Simulation summary

Task: estimate the HSE06 on r2SCAN geometries result for an O atom (bonded to 1 In and 2 Ga; 2.76 Å from the defect) (the lower in coupling of 2 such) at an O vacancy holding one H (charge +1; as H on metal; the missing O was bonded to 2 In, 1 Ga and 1 Zn; nearest metals Ga at 1.7 Å, Zn at 2.0 Å, In at 2.6 Å, In at 2.9 Å and Ga at 3.2 Å) in underdense amorphous InGaZnO4 of density 5.53 g/cm³ (remark: such values missed their lab check; a learned potential made the glass).
Answer: ¹⁷O quadrupole coupling C_Q (eQV_zz/h) 5.88 MHz